Computed values

Al-terminated θ-CuAl2(001) with 16.0 O atoms per nm², deposited at random and annealed, mean of 2 samples, 144 Å² surface cell / LAK + Boltzmann transport (remark: the same calculation in r2SCAN missed its lab check on pure metals) / fraction of drift momentum lost in surface scattering, 1 - p (0 if specular): 0.810 / surface-scattering contribution to the resistivity–thickness product per surface, thick-film limit: 16.38 μΩ cm nm
interstitial O at the asymmetric 64° grain boundary (8 -9 1 12)/(3 2 -5 -18) in hcp Ru, site ranked 116 of 159 from the most stable by a learned potential, 0.8 solute atoms per nm² / r2SCAN / nearest-neighbour O–Ru spacing (minimum): 1.91 Å / Q_Bader of solute O: -0.98 e / V_Vor of solute O: 10.1 Å³
Al(dmap) adsorbed on Cu(111), dmap: 1-dimethylamino-2-propoxide / rev-vdW-DF2 / net atoms-in-molecules (AIM) charge of the adsorbate: 0.93 e / work function shift on adsorption at 1 adsorbate per 0.9 nm²: -1.77 eV / highest harmonic wavenumber of the adsorbate: 3030 cm-1
reaction MoH2Cp2(g) + 10 O2(g) → Mo(s) + 10 CO2(g) + 6 H2(g) / ωB97M-V with measured sublimation enthalpies (remark: this method missed its lab check) / change in enthalpy on reaction, ΔH, at 298 K: -42.78 eV
gaseous AsHBr2, name: dibromoarsine / CCSD(T)//ωB97X-D3(BJ) (remark: not checked against measurements) / adiabatic ionization energy: 9.67 eV / vertical EA: 0.32 eV / EA_adiab: 1.90 eV / vertical detachment energy (VDE) of the anion: 3.80 eV
the gas-phase dissociative electron attachment e⁻ + Zn(OtBu)2 → Zn(OtBu) + OtBu⁻ / PBE0-D3(BJ)//ωB97X-D3(BJ) (remark: not checked against measurements) / reaction threshold energy from thermochemistry at 0 K: 1.86 eV
amorphous In-Ga-Zn oxide (In:Ga:Zn = 4:1:1), In atom (neighbours O at 2.01, 2.11, 2.12, 2.20 and 2.25 Å; nearest metal In at 3.16 Å), defect-free, quenched sample 1 / HSE06 ΔSCF on r2SCAN geometries (remark: not checked against measurements; a learned potential made the glass) / core-electron binding energy shift ΔCEBE of In 3d from the In mean in the defect-free film: 0.15 eV
alpha-quartz SiO2 in P3221, vacancy of Si, charge -1, spin 1/2, about C1 symmetry, nucleus: Si with 4 O at 1.61 to 1.64 Å, 1.64 Å from the atom with the most spin / DD-PBE0 on HSE06 geometries (remark: this charge is never the stable one) / ∫(ρ↑ − ρ↓) dV over the atom's Voronoi cell: 0.001 electrons
SiCl₄ adsorbed on Ru/Si-terminated CsCl-type RuSi(110) / detailed balance with unit sticking on rev-vdW-DF2 (remark: this method missed its lab check on binding energies) / base-10 logarithm of the desorption rate constant in s⁻¹ at 200 °C: 11.8 / base-10 logarithm of the desorption rate constant in s⁻¹ at 300 °C: 12.4 / base-10 logarithm of the desorption rate constant in s⁻¹ at 400 °C: 12.8
amorphous InGaZnO4 (cooled at 270 K/ps), Zn atom (bonded to 4 O; 3.51 Å from the defect) at interstitial H (charge -1; as H on metal; nearest metals Ga at 1.6 Å, Zn at 2.3 Å, Zn at 2.5 Å, In at 3.1 Å and Ga at 3.1 Å) / r2SCAN (remark: not checked against measurements; a learned potential made the glass; usually not the lowest form at this charge; without the cell's charged background, about 0.2 eV higher per unit of positive charge; with the core hole its sign may differ) / Zn 1s BE shift (initial state only) vs. mean Zn BE of the defect-free film: 0.10 eV / change in the atom's initial-state Zn 1s binding energy on introducing the defect: -0.39 eV
a free-standing (111) film of 5 cation layers cut from monoclinic (P21/c) Hf0.5Zr0.5O2, Hf and Zr in alternate planes, with 1 × (O added as a peroxide) on each face per 49 Å² cell / r2SCAN+rVV10 (remark: not checked against measurements) / surface energy (mean of both faces, relative to the crystal and free O2 at 0 K): 1.71 J/m2 / E_rel w.r.t. monoclinic P21/c bulk and O₂(g) at 0 K: 523.1 meV per cation / peroxide formation energy per added O, referenced to the clean slab and O₂ (negative = exothermic): 0.206 eV / magnitude of the vacuum-level offset between the two faces: 0.08 eV / shift in bulk-based ionization potential from the bare-slab value (averaged over both surfaces): 0.24 eV
gas-phase GeOI₂ fragmenting into GeI₂ and atomic oxygen / ωB97M-V//ωB97X-D3(BJ) (remark: not checked against measurements) / bond dissociation energy D_0: 3.41 eV
gas-phase reaction e + SiF₂(OH) → OH⁺ + SiF₂ + 2e / CCSD(T)//ωB97X-D3(BJ) (remark: not checked against measurements) / reaction threshold energy from thermochemistry at 0 K: 16.33 eV
CH₃N(CH₃)CH₂CH₂NCH₃* → CH₃N(CH₃)CH₂CHNCH₃* + H* on the Si-terminated CoSi₂(111) surface / rev-vdW-DF2 (remark: not checked against measurements) / energy of reaction with all species adsorbed separately: 0.19 eV
gas-phase reaction Rh(allyl)(CO)2 → Rh(allyl)(CO) + CO / PBE0-D3(BJ) / d_reactant(Rh-C), leaving ligand: 1.874 Å / sum of Wiberg-Mayer bond orders to the leaving ligand: 0.93 / relaxed force constant of the breaking bond: 288 N/m / net charge on the dissociating ligand in the undissociated reactant from Bader analysis: -0.13 e / De to unrelaxed fragments: 219 kJ/mol
Ir in Fm-3m, Ag on Ir's site / PBEsol + defect scattering theory / specific residual resistivity (dilute limit): 3.21 μΩ cm per at.%
amorphous Al2O3 with 7.2 OH per nm², H2 adsorbed on a full inhibitor layer of hexamethyldisilazane (bound by SiMe3(NHSiMe3) + H* → SiC3H9* + SiC3H11N; 2.7 per nm²), 1.11 nm² cell / rev-vdW-DF2//r2SCAN+rVV10 (remark: r2SCAN+rVV10 missed its lab check on layers' densities and losses; one patch of a glass that a learned potential made; the slab has a lower form) / adsorption energy for molecular (undissociated) adsorption, negative if favorable: -0.05 eV
Rh in Fm-3m, free-standing 0.66 nm thick (111) film, 3 atomic layers, with 8 O atoms/nm² adsorbed in an ordered layer on the top face, 300 K, current along [1-21] / PBEsol on rescaled r2SCAN geometries (remark: not checked against measurements; functionals differ widely on its moments) / conductance per unit width in the ballistic limit: 12.8 G₀/nm / area-normalized ballistic conductance: 1.51 ×10¹⁵ S/m² / bulk-normalized ballistic conductance per area: 0.651 / CRTA conductivity divided by the bulk value at identical τ: 0.370 / relative contribution of the majority spin channel to the total ballistic conductance: 52 % / G_bal/G_bal,clean along the same crystal direction: 0.734
hydroxylated (0001) surface of wurtzite ZnO with 5.6 bridging OH groups per nm², O atom (in CH3O3S; bonded to S, and to Zn of the surface; accepting an H bond from O; one of 3 alike) of the adsorbed product of the step OH* + MeSO3H → O3SMe* + H2O, at a coverage of 0.92/nm² / PBEsol ΔSCF on r2SCAN+rVV10 geometries (remark: its lab check passed, but had no case like this; the slab has an unscreened polarization field; the slab's own field lowers the top's lines by roughly 0.2 eV against the substrate's; the product may have lower forms) / O 1s XPS binding energy referred to the vacuum level of the surface before adsorption and calibrated to a single measured peak: 536.15 eV / O 1s binding energy shift relative to the substrate peak: 2.63 eV
the gas-phase dissociative ionization e⁻ + IrHCl2 → IrHCl⁺ + Cl + 2 e⁻ / PBE0-D3(BJ)//ωB97X-D3(BJ) (remark: not checked against measurements) / reaction threshold energy from thermochemistry at 0 K: 12.83 eV
PtAl in P2₁3, free-standing 1.71 nm thick (100) film, 14 atomic planes, Al/Pt-terminated top and bottom, each cut 0.92 Å above the next Al/Pt plane, 300 K, J ∥ higher-σ in-plane <100> axis / r2SCAN (remark: not checked against measurements) / conductance per unit width in the ballistic limit (Fermi energy shifted by -0.2 eV): 5.23 G₀/nm / conductance per unit width in the ballistic limit (Fermi energy shifted by -0.1 eV): 4.41 G₀/nm / conductance per unit width in the ballistic limit (Fermi energy shifted by +0.1 eV): 5.70 G₀/nm / conductance per unit width in the ballistic limit (Fermi energy shifted by +0.2 eV): 6.03 G₀/nm
baddeleyite (ZrO₂), substitutional copper impurity at the zirconium site, charge -2, spin 1/2, about C1 symmetry, nucleus: O with 1 Cu at 1.94 Å and 2 Zr at 2.01 to 2.11 Å, 1.94 Å from the atom with the most spin / r2SCAN on HSE06 geometries / eQV_zz/h at the ¹⁷O nucleus: -2.40 MHz / ∫(ρ↑ − ρ↓) dV over the atom's Voronoi cell: 0.084 electrons
Ge-doped polar orthorhombic ZrO₂ (Pca2₁) with Ge on 6.25% of cation sites, in-plane cell vectors of the polar phase's (001) plane scaled by +2% biaxial strain, own orientation of lowest energy, one special quasi-random Zr₃₀Ge₂O₆₄ cell / r2SCAN+rVV10 / volume per cation: 34.62 Å³ / half the trace of the in-plane stress tensor (tensile positive): 5.1 GPa
free pair of neutral yttrium and molybdenum atoms, energy: CM frame, scattering: classical, potential: repulsive part, state: lowest found / scalar-relativistic LDA (remark: not checked against measurements) / momentum-transport cross section for collisions at 100 eV: 4.58 Å² / momentum-transport cross section for collisions at 300 eV: 3.02 Å² / momentum-transport cross section for collisions at 1000 eV: 1.68 Å² / momentum-transport cross section for collisions at 3000 eV: 0.876 Å²
tetragonal-phase Hf₀.₅Zr₀.₅O₂ with space group P42/nmc, in-plane cell vectors of the polar phase's (101) plane scaled by +3% biaxial strain, own orientation of lowest energy, one special quasi-random Hf₁₆Zr₁₆O₆₄ cell / r2SCAN+rVV10 (remark: the tetragonal cell is distorted, and is tetragonal only on average) / mean Born effective charge on Hf atoms: 5.21 e / mean Born effective charge on Zr atoms: 5.31 e / mean Born effective charge on O atoms: -2.63 e
bare, unpassivated (100) MgO, W atom (bonded to 6 C, and to Mg of the surface) of intact adsorbed W(CO)6, at a coverage of 0.71/nm² / r2SCAN on r2SCAN+rVV10 geometries / ground-state Bader charge of W: 1.53 e / final-state Bader charge of W, including the core-hole charge: 1.25 e / Bader electrons gained by the adsorbate upon core-hole creation (overestimates the charge transfer): 0.16
individual Ti atom on a free-standing 1H-MoSe₂ monolayer in which O occupies one Se site of the upper Se plane / rev-vdW-DF2 on r2SCAN+rVV10 geometries (remark: the same calculation in r2SCAN+rVV10 missed its lab check) / Eb at the lowest-energy site, relative to the free atom (positive = bound): 3.65 eV / saddle-point energy for passing through, measured from the free-atom limit: -2.06 eV / energy of the lowest-energy site referenced to the adatom on the pristine sheet: -1.48 eV / transition-state energy of through-layer migration, adatom on the pristine layer as reference: 0.11 eV
TiF2 adsorbed on N/Ti-terminated TiN(100) / rev-vdW-DF2 / net atoms-in-molecules (AIM) charge of the adsorbate: -0.21 e / work function shift on adsorption at 1 adsorbate per 1.07 nm²: 0.31 eV / highest harmonic wavenumber of the adsorbate: 584 cm-1
aqueous conversion of [Fe(SO3)(H2O)5]⁺ (octahedral, sextet, ligand bound by 1 O) to [Fe(HSO3)(OH)(H2O)4]⁺ (octahedral, sextet, ligand bound by 1 O, protonated at O), balanced by liquid water; ligand, in any protonation state: sulfite / r2SCAN-D4/SMD//B3LYP-D4 with no outer waters (remark: not checked against measurements) / Gibbs energy change under standard-state conditions at 25 °C: 12.2 kJ/mol
aminated monoclinic HfO2(001), with 3.8 bridging NH2 and 3.8 bridging OH per nm², surface Hf atom (bonded to 5 O and N; 1.3 Å below the surface's top heavy atom; one of 4 alike) / HSE06 ΔSCF on r2SCAN+rVV10 geometries (remark: its lab check passed, but had no case like this; the surface is metastable, as it has a lower form; its calibration, in a metal, may not carry over; less sure for a transition metal in a compound) / Hf 4f7/2 binding energy (referenced to the vacuum level, calibrated to one measured line): 20.57 eV
β-Si3N4 in P63/m, P on Si's site next to a vacancy of N, charge -3, spin 1/2, on the N site with 3 Si at a mean 1.74 Å, about Cs symmetry, nucleus: N with 2 Si at 1.62 to 1.63 Å, 2.75 Å from the atom with the most spin / PBEsol on HSE06 geometries (remark: its atoms moved far from the named sites) / ¹⁴N isotropic hyperfine coupling constant: 43.3 MHz / nitrogen-14 anisotropic hyperfine parameter (A∥ − a)/2: 5.81 MHz / ¹⁴N quadrupole coupling constant e²qQ/h: -1.23 MHz / ∫(ρ↑ − ρ↓) dV over the atom's Voronoi cell: 0.137 electrons
the gas-phase dissociation Ta(NtBu)(NH2)2 → Ta(NtBu)(NH2) + NH2 / ωB97M-V//ωB97X-D3(BJ) (remark: not checked against measurements) / bond dissociation energy D_0: 4.53 eV